| formula | symmetry | system | theory | remark | result |
|---|---|---|---|---|---|
| Cd4ZnS5 | I-4 | N_S center (next to 4 Cd), doped with 20% nitrogen | mBJ | - | calculated widest band gap in the vicinity of the Fermi level 2.290 eV; calculated HOMO-LUMO gap 0.000 eV |
| Sc4GeO8 | C2/m | V_O (q = 0) center (next to 2 Ge and 1 Sc), supercell of 26 atoms | HSE | - | calculated widest band gap in the vicinity of the Fermi level 3.554 eV; calculated HOMO-LUMO gap 3.554 eV |
| Pb2Cd2S3Te | P1 | Cd_Pb (q = 0) center (next to 5 S and 1 Te), supercell of 32 atoms | vdW-DF-cx | - | calculated widest band gap in the vicinity of the Fermi level 0.654 eV; calculated HOMO-LUMO gap 0.654 eV |
| beta-Ni2P2O7 | - | V_O (q = 0) center (site 3 of 3), supercell of 33 atoms | GGA-PBEsol | not the ground state | calculated widest band gap in the vicinity of the Fermi level 0.660 eV; calculated HOMO-LUMO gap 0.660 eV |
| CuC4N2H4Cl2 | - | Cd_Cu center in a sheet, sublattice concentration 1/4 | HSEsol | - | calculated widest band gap in the vicinity of the Fermi level 2.936 eV; calculated HOMO-LUMO gap 2.936 eV; net μ_spin per cell 3 μ_B; maximum spin magnetic moment on a single atom 0.691 μ_B |
| Sr2ScNbO6 | C2/m | V_Sr (q = 0) center, supercell of 30 atoms | r²SCAN+rVV10 | - | calculated widest band gap in the vicinity of the Fermi level 3.377 eV; calculated HOMO-LUMO gap 0.000 eV |
| Ba3HfSn2O9 | P-3m1 | Ge substituting for Sn, 1 in 6 | GW (G0W0@PBEsol) | - | calculated widest band gap in the vicinity of the Fermi level 4.012 eV; calculated HOMO-LUMO gap 4.012 eV |
| Ba3InSe4Cl | I4/mcm | V_Ba (q = 0) center (14-fold site), supercell of 36 atoms | r²SCAN | - | calculated widest band gap in the vicinity of the Fermi level 2.787 eV; calculated HOMO-LUMO gap 0.000 eV |
| MgC2O4 | P21/c | V_O (q = 0) center (3-fold site), supercell of 28 atoms | DD-r²SCANH | doubtful | calculated widest band gap in the vicinity of the Fermi level 5.055 eV |
| Zn4Se3Te | Pmm2 | Bi_Te center, sublattice concentration 1/4 | HSE06+D3(BJ) | doubtful: the moment doesn't fit the electron count, so bands are partly filled on this k-mesh | calculated widest band gap in the vicinity of the Fermi level 1.092 eV; calculated HOMO-LUMO gap 0.000 eV; net μ_spin per cell 0.500 μ_B; maximum spin magnetic moment on a single atom 0.140 μ_B |
| Cs2CrHg2Br4 | I4/mmm | Cd_Hg center, sublattice concentration 1/8 | PBEsol0 | - | calculated widest band gap in the vicinity of the Fermi level 2.185 eV; calculated HOMO-LUMO gap 2.185 eV; net μ_spin per cell 16 μ_B; maximum spin magnetic moment on a single atom 3.639 μ_B |
| ScAl2N3 | I-4m2 | - | HSE | - | calculated widest band gap in the vicinity of the Fermi level 3.626 eV; calculated HOMO-LUMO gap 3.626 eV |